DFT results

Within PBEsol on rescaled r2SCAN geometries (VASP), N on Si's site at the intrinsic stacking fault on (111) in SiC (F-43m) (charge +1, relative to its site in the bulk on the polar fault's lower-energy side) (remark: not checked against measurements; uncertain by about 0.01 eV from the potential step across the fault) is found to have a site energy (0.3 Å from the fault's middle towards the cation face, in hexagonal stacking) of 0.135 eV, a site energy (2.2 Å from the fault's middle towards the anion face, in hexagonal stacking) of 0.280 eV and a site energy (2.8 Å from the fault's middle towards the cation face, in cubic stacking) of -0.004 eV.

Within HSE06 on r2SCAN geometries (VASP), Bi substituting for As at an intrinsic stacking fault (ISF) on (111) in GaAs (gallium arsenide) (F$\bar{4}$3m, #216) (charge q = 0, vs. the same site in the bulk crystal) (remark: not checked against measurements) is found to have a site energy (0.4 Å from the fault's middle towards the anion face, in hexagonal stacking) of -0.031 eV and a site energy (2.9 Å from the fault's middle towards the cation face, in hexagonal stacking) of -0.025 eV.

Sb substituting for Ge at an intrinsic stacking fault (ISF) on (111) in Ge (Fd$\bar{3}$m, #227) (charge q = +1, vs. the same site in the bulk crystal) was studied in HSE06 on r2SCAN geometries (VASP) (remark: not checked against measurements), where its site energy (0.4 Å from the fault's middle, in hexagonal stacking) equals -0.059 eV and its site energy (2.9 Å from the fault's middle, in hexagonal stacking) equals -0.037 eV.